First-principles data

r²SCAN gives the (010) face of Rh2CoCu2Al5 in Amm2, No. 38 (d_slab = 6.3 Å) a theoretical Eg of 0.00 eV.
r²SCAN predicts that AuCu3 in Pmmm has a length of lattice vector a of 2.733 Å, a lattice parameter b of 3.502 Å, a c of 5.459 Å, a density of 12.32 g/cm3, an avg. NN distance rNN of 2.541 Å and a shortest interatomic distance of 2.473 Å.
r2SCAN+rVV10 gives the (010) face of LiC2HO2 in P-1, No. 2 (d_slab = 4.7 Å) an electron affinity χ of 3.25 eV.
HISS gives Ru6IrAg in P4/mmm, No. 123 a density of states within about 0.4 eV of the Fermi energy of 0.813 states/eV per atom.
r²SCAN predicts that the Ge_As defect (5-fold site) in Ba2Ag4SbAs3 in C222, No. 21 (substitution level 1/9) (remark: doubtful: it includes the strain energy of another functional's geometry) has a substitution energy of 1.02 eV.
r2SCAN+SOC predicts that the Au_Pd defect (13-fold site) in Zr3Pd2Zn in P4mm, No. 99 (substitution level 1/8) has a density of states within about 0.4 eV of the Fermi energy of 0.724 states/eV per atom.
SG4 gives the (100) face of CaPb4S5 in Immm, No. 71 (d_slab = 8.3 Å) an E_vac − E_VBM of 4.33 eV.
GGA-PBEsol gives the V_Ni^0 defect (next to 4 Se and 2 Te) in a sheet of Ni2TeSe3 (36 atoms per supercell, pure elements as reference) a formation energy of 1.21 eV.